CaPd2GeSi (I4mm) / DFT-LDA / volume 17.3 Å^3/atom